{"compound": "Ge(001)-(2×1) with all other surface sites capped by H", "system": "reaction P(SiH3)3(g) → P(SiH3)2* + SiH3* (dissociative adsorption) at the two atoms of one dimer (bare Ge and bare Ge), 2.56 nm² cell", "method": "r2SCAN+rVV10", "remark": "this method missed its lab check on barriers", "forward reaction barrier from the adsorbed state [eV]": 0.53, "TS energy vs. separated reactants [eV]": -0.82, "barrier for the reverse reaction [eV]": 1.26}